We ran r2SCAN meta-GGA on Cu3GeO2(PO4)2 (space group P21/m) and found that its bulk over shear modulus is 1.96, its longitudinal sound speed is 5.99 km/s, its transverse sound speed is 3.30 km/s, its mean sound speed is 3.68 km/s, its Debye temperature is 489 K and its minimum lattice thermal conductivity is 1.4 W/(m K). We ran r2SCAN meta-GGA on Nb4Mn5Al (space group P4/mmm) and found that its magnetic moment is 0.59 μB per atom. When Rb2SnH4 (space group P21/m) is calculated with r²SCAN shifted to the HSE06 gap, the refractive index at long wavelengths is 1.87, the electronic permittivity is 3.52, the refractive index at 589 nm is 2.00, the birefringence at long wavelengths is 0.057, the birefringence at 589 nm is 0.113 and the Abbe number is 7.3. We ran r²SCAN+rVV10 on C19H10BrCl3O (space group P-1) and found that its electrons per atom (filled shells, C 2p) is 2.7, its band centre from the valence band top (filled shells, C 2p) is -5.09 eV, its electrons per atom (filled shells, H 1s) is 0.7, its band centre from the valence band top (filled shells, H 1s) is -6.12 eV, its electrons per atom (filled shells, O 2p) is 4.6 and its band centre from the valence band top (filled shells, O 2p) is -3.62 eV. We ran r2SCAN meta-GGA on La2Ag4InAl3 (space group P-4m2) and found that its resistivity times mean free path along worst axis is 17.5 ×10⁻¹⁶ Ω m². We ran r2SCAN meta-GGA on Rb3TeF8 (space group I-42m) and found that its electron density of states mass is 4.4 m_e, its effective density of conduction states at 300 K is 2.3e+20 per cm³, its distance to the next conduction band of its spin is 4.57 eV, its hole mass is 11 m_e, its hole density of states mass is 13 m_e and its effective density of valence states at 300 K is 1.2e+21 per cm³. We ran r2SCAN meta-GGA on KAc2NbO6 (space group C2/m) and found that its r2SCAN gap without the coupling is 4.18 eV. When CsRbCuAs (space group P21/m) is calculated with r²SCAN+rVV10, the energy above hull is 0.0 meV/atom, the cohesive energy is 2.63 eV/atom and the density is 4.65 g/cm³. We ran r²SCAN+rVV10 on C8H8FNO (space group Cc) and found that its formation energy is -0.29 eV per atom. When Y3GaOS (space group P21/m) is calculated with r2SCAN meta-GGA, the elastic constant (C11) is 104 GPa, the elastic constant (C12) is 59.5 GPa, the elastic constant (C13) is 33.7 GPa, the elastic constant (C22) is 136 GPa, the elastic constant (C23) is 32.0 GPa and the elastic constant (C33) is 123 GPa. We ran r2SCAN meta-GGA on Sr2Rh3CuZn4 (space group P-4m2) and found that its nearest neighbours (Cu–Zn) is 2.50 Å, its nearest neighbours (Rh–Zn) is 2.50 Å and its nearest neighbours (Sr–Rh) is 3.23 Å. When LaAuTe2 (space group Pbcm) is calculated with r²SCAN+rVV10, the electron density of states mass is 0.62 m_e, the effective density of conduction states at 300 K is 1.2e+19 per cm³, the distance to the next conduction band is 0.00 eV, the hole mass is 0.72 m_e, the hole density of states mass is 0.82 m_e and the effective density of valence states at 300 K is 1.9e+19 per cm³.